First-principles data

Within PBE0-D3(BJ)/SMD//B3LYP-D4, aqueous Ge–N bond scission via acid hydrolysis with H₃O⁺ in a GeF₃-NHGe(OH)₃ cluster representing the oxidized surface of germanium nitride (explicit solvation by 3 further H2O, 1 mol dm⁻³ etchant, by an associative mechanism) (remark: this method missed its lab check; probably too high, as the hydronium must stay beside the bond) is found to have a Gibbs energy barrier at 25 °C (largest rise from the reactants or any minimum reached first, even off the path) of 49.9 kJ/mol and a log10 of the Eyring rate per bond in s⁻¹ (25 °C, 1 mol/L of etchant) of 4.0. Within r2SCAN with HSE06 band edges, interstitial Fe in GaAl3P4 (space group P-43m) (an ordered alloy, with the pure elements as reservoirs) (remark: a lower state may be missing; not checked against measurements) is found to have a formation energy with Fermi level in mid gap of 1.96 eV and a most stable charge with Fermi level in mid gap of 1 e. the aqueous cleavage of the Si-C bond of Si(OSiH3)(OH)2-CH3 (a cluster model of a low-k organosilicate) by water (helped by NH3) (3 further explicit waters, etchant at 1 mol/L, associative path) was studied in LC-ωPBE-D3(BJ)/SMD//B3LYP-D4 (remark: this method missed its lab check), where its Gibbs energy of the reactant complex relative to the separated reactants (25 °C) equals 16.6 kJ/mol, its Gibbs energy of the first transition state relative to the separated reactants (Si-O forms and H transfer, 25 °C) equals 60.3 kJ/mol, its Gibbs energy of the intermediate relative to the separated reactants (adduct, 25 °C) equals 62.0 kJ/mol, its Gibbs energy of the second transition state relative to the separated reactants (Si-C breaks and H transfer, 25 °C) equals 159.4 kJ/mol and its Gibbs energy of the product complex relative to the separated reactants (25 °C) equals -74.9 kJ/mol. Within harmonic transition-state theory on RPBE//rev-vdW-DF2, the reaction Hf(CH3)2Cp2* → Hf(CH2)(CH3)Cp2* + H* on Si-terminated HfSi(210) (axes b < c < a) is found to have a log10 of the forward rate constant in s⁻¹ (200 °C) of 1.4, a log10 of the forward rate constant in s⁻¹ (300 °C) of 3.4, a log10 of the forward rate constant in s⁻¹ (400 °C) of 4.8, a log10 of the backward rate constant in s⁻¹ (300 °C, per site at unit coverages) of 8.0 and a log10 of the reaction probability per collision from the gas (300 °C) of -15.5. A defect pair of a hydrogen interstitial and hafnium-site indium in monoclinic HfO₂ (total magnetic moment 1 μB for q = +1 and 0 μB for q = 0) was studied in DD-r2SCAN (remark: the host itself traps this carrier about as well), where its transition level above valence band (+1/0) equals 0.83 eV and its transition level below conduction band (+1/0) equals 5.75 eV. gaseous InMe2(SiCl3) (name: dimethyl(trichlorosilyl)indium) was studied in CCSD(T)//ωB97X-D3(BJ) (remark: not checked against measurements), where its vertical ionization energy equals 9.15 eV, its adiabatic ionization energy equals 8.23 eV, its vertical electron affinity equals 0.67 eV, its adiabatic electron affinity equals 1.32 eV and its anion vertical detachment energy equals 2.14 eV. F on O's site next to N on O's site in monoclinic ZrO2 (space group P21/c) (charge -1, spin 1/2, on the O site with 4 Zr at a mean 2.21 Å and the O site with 3 Zr at a mean 2.09 Å, about C1 symmetry, nucleus: F with 3 Zr at 2.18 to 2.31 Å, part of the defect, 2.18 Å from the atom with the most spin) was studied in r2SCAN on HSE06 geometries (remark: in a test radical the isotropic part was over 25% off the all-electron value), where its isotropic ¹⁹F hyperfine coupling a equals 13.5 MHz and its axial ¹⁹F hyperfine coupling b (A∥ = a + 2b) equals 6.88 MHz. Phosphorus-site silicon in zinc-blende GaP (space group F-43m) (charge 0, spin 1/2, about Cs symmetry, nucleus: Si with 4 Ga at 2.36 to 2.45 Å, part of the defect and with the most spin) was studied in PBEsol on HSE06 geometries (remark: probably depends on the cell's size; sensitive to the k-mesh; the isotropic part lacks core polarization), where its isotropic ²⁹Si hyperfine coupling a equals -10.4 MHz and its axial ²⁹Si hyperfine coupling b (A∥ = a + 2b) equals -17.0 MHz. a bilayer of HfSSe (Se-Hf-S from the bottom) on ZrS2 in AbC AcB stacking (sites lettered from the bottom, anions in capitals, strained to a common lattice) was studied in HSE06 on r2SCAN+rVV10 geometries (remark: not checked against measurements), where its calculated band gap equals 1.32 eV. Within ωB97M-V/SMD//B3LYP-D4, Si–O bond cleavage in water of the SiON model cluster Si(NH₂)₂(OH)–OSiH₃ by F⁻ accompanied by NH₄⁺ (associative route in 1 M pre-associated etchant with 3 extra explicit solvent waters) (remark: this method missed its lab check) is found to have a Gibbs energy of the reactant complex relative to the separated reactants (25 °C) of 18.5 kJ/mol, a Gibbs energy of the first transition state relative to the separated reactants (Si-O forms and H transfer, 25 °C) of 59.6 kJ/mol, a Gibbs energy of the first intermediate relative to the separated reactants (adduct, 25 °C) of 1.2 kJ/mol, a Gibbs energy of the second transition state relative to the separated reactants (H transfer, 25 °C) of 31.8 kJ/mol, a Gibbs energy of the second intermediate relative to the separated reactants (adduct, 25 °C) of -3.7 kJ/mol and a Gibbs energy of the third transition state relative to the separated reactants (Si-F forms, 25 °C) of 25.5 kJ/mol. Within ωB97X-D3(BJ), the entrance-channel complex of the gas-phase NiCl₂ + HI → NiClI + HCl protolysis (triplet state) is found to have a H-Cl distance (bond that the reaction forms) of 3.25 Å and a H-Cl Mayer bond order (bond that the reaction forms) of 0.00. GB diffusion of Ru in the Σ5 (310)[001] symmetric tilt GB of fcc Ir was studied in GGA-PBEsol (remark: the same calculation in r2SCAN missed its lab check; not relaxed in its magnetic state), where its segregation energy from its most stable site in bulk Ir (negative if bound) equals -0.06 eV.